Calculated properties

Task: estimate the HISS result for Ba3Sc2Cu2O5S2 (I4/mmm).
Answer: cell volume per atom 16.6 Å³ per atom

Task: estimate the DFT (PBEsol) result for SrAuSi (I-4m2).
Answer: bulk modulus B 68 GPa

Task: estimate the r2SCAN meta-GGA result for Ag2SO2 (Fdd2).
Answer: average distance between S and its 2 nearest neighbours 2.298 Å

Q: What does PBE0+SOC give for Cd4Zn2SSe5 (P3m1)?
A: The calculated lowest direct band-gap energy E_dir is 2.163 eV.

Task: estimate the rVV10 result for Ti4ZrS5Se5 (P3m1).
Answer: density of states N(E) averaged over approximately EF ± 0.4 eV 0.362 states/eV per atom

Task: estimate the DFT (PBEsol) result for D022 VPt3 (I4/mmm) (biaxial ε∥ = +2%, (100) plane) (remark: without LO-TO splitting).
Answer: maximum zone-center phonon frequency (no LO-TO splitting) 180 cm⁻¹

Q: What does r2SCAN meta-GGA give for BeHg4Te5 (I-4)?
A: The cell volume per atom is 32.3 Å³ per atom.

Task: estimate the rVV10 result for Ti4S5Te3 (P3m1) (under uniaxial strain of +1.2% in the [11-20] direction) (remark: without LO-TO splitting).
Answer: maximum zone-center phonon frequency (no LO-TO splitting) 340 cm⁻¹